4H-SiC [P63mc], S on C's site next to vanadium (V, which isn't a vacancy) on Si's site, 4H polytype, charge +1, spin 1, on the quasi-cubic site of C and the quasi-cubic site of Si, about C3v symmetry, nucleus: Si with 3 C at 1.84 to 1.85 Å and 1 S at 2.18 Å, 3.73 Å from the atom with the most spin, mean of 3 alike by PBEsol on HSE06 geometries (remark: the isotropic part lacks core polarization) → A_iso(²⁹Si) -10.5 MHz, axial component b of the ²⁹Si hyperfine tensor (A∥ = a + 2b) -1.02 MHz
diamond cubic Si [Fd-3m], Au–Na defect pair (Au_Si–Na_i), charge +1, spin 1/2, about Cs symmetry, nucleus: Si with 4 Si at 2.35 to 2.44 Å and 1 Na at 2.79 Å, 4.55 Å from the atom with the most spin, mean of 2 alike by HSE06 (remark: the ground state is unsure; the isotropic part lacks core polarization) → A_iso(²⁹Si) -10.6 MHz, axial component b of the ²⁹Si hyperfine tensor (A∥ = a + 2b) -2.82 MHz
monoclinic Ga2O3, Li–Si defect pair (Li_Ga–Si_Ga), charge +1, spin 1, on the Ga site with 4 O at a mean 1.84 Å and the Ga site with 4 O at a mean 1.84 Å, about C1 symmetry, nucleus: Si with 4 O at 1.61 to 1.67 Å, part of the defect, 3.52 Å from the atom with the most spin by HSE06 (remark: the isotropic part lacks core polarization) → A_iso(²⁹Si) 0.11 MHz, axial component b of the ²⁹Si hyperfine tensor (A∥ = a + 2b) -0.19 MHz
zircon-type HfSiO4, Ti–Y defect pair (Ti_Hf–Y_Hf), charge 0, spin 1/2, about C1 symmetry, nucleus: Si with 4 O at 1.58 to 1.67 Å, 1.67 Å from the atom with the most spin by r2SCAN on HSE06 geometries (remark: the isotropic part lacks core polarization) → A_iso(²⁹Si) 19.5 MHz, axial component b of the ²⁹Si hyperfine tensor (A∥ = a + 2b) -0.64 MHz